Computed values

Task: estimate the SevenNet-l3i5 (machine-learned potential) result for Au₅Si (space group C2/m, no. 12).
Answer: G_H 10.92 GPa, polycrystalline Young's modulus (Hill) 31.62 GPa, VRH Poisson's ratio 0.448, aggregate compressional wave velocity V_P 2.708 km s⁻¹, v_t (polycrystal) 0.835 km s⁻¹ and elastic Debye temperature θ_D 108.3 K

Q: What does r²SCAN give for BaMnO₆W (space group P312, no. 149)?
A: The G_H is 42.80 GPa, the polycrystalline Young's modulus (Hill) is 112.8 GPa, the c11 is 216.5 GPa, the c12 is 100.9 GPa, the c13 is 60.30 GPa and the c33 is 118.1 GPa.